{"compound": "IrRu5V2", "space_group": "Amm2", "method": "r2SCAN", "length of lattice vector a [angstrom]": 4.241, "unit-cell parameter b [angstrom]": 5.417, "length of lattice vector c [angstrom]": 9.392}
{"compound": "AuBa2Se", "space_group": "Cmcm", "method": "r2SCAN", "length of lattice vector a [angstrom]": 4.593, "unit-cell parameter b [angstrom]": 25.79, "length of lattice vector c [angstrom]": 4.805, "calculated density [g cm⁻³]": 6.425, "average nearest-neighbor distance [angstrom]": 3.218, "shortest interatomic distance d_min [angstrom]": 3.092}
{"compound": "CoGa2Ir", "space_group": "P4/mmm", "method": "PBEsol", "length of lattice vector a [angstrom]": 2.947, "length of lattice vector c [angstrom]": 5.817}
{"compound": "Ca2F2Te", "space_group": "Fmmm", "method": "r2SCAN", "length of lattice vector a [angstrom]": 5.603, "unit-cell parameter b [angstrom]": 5.606, "length of lattice vector c [angstrom]": 12.48, "calculated density [g cm⁻³]": 4.165, "average nearest-neighbor distance [angstrom]": 2.553, "average nearest-neighbor distance around Te (CN = 20) [angstrom]": 3.615}